Calculated properties

According to BEEF-vdW, ordered BaRuAs0.75P0.25 (space group I4mm) has a calculated energy gap of 0.00 eV. According to HSE06, AlZn2Ba2(010) (space group C2/m) (9.9 Å film) has a calculated energy gap of 0.00 eV.